{"formula": "delta′-Ti₂N", "case": "vanadium substitutional on titanium, x_V = 25%", "xc": "DFT (PBEsol)", "density of states within about 0.4 eV of the Fermi level [states/eV per atom]": 0.562}